Simulation summary

Formula  Symmetry  Method  Remark  ΔH_mix relative to CdSe (F-43m) and MgSe (F-43m) [meV atom⁻¹]
ordered Mg0.75Cd0.25Se  P-43m  WC  doubtful: it includes the strain energy of another functional's geometry  0.943